Computed values

Within r²SCAN, the lead zirconium oxide PbZrO3 [R-3] (uniaxial strain ∥ [0001]: +1.5%, transverse dimensions constant) is found to have a ⟨dNN⟩ of 2.136 Å, a shortest Zr–neighbor distance in the first coordination shell of 2.098 Å and a maximum distance from Zr to its first-shell neighbors of 2.112 Å.
Ge3 La4 Se3 Y2 [C2/m] was studied in r²SCAN, where its DOS within ~0.4 eV of EF equals 0.322 states/eV per atom.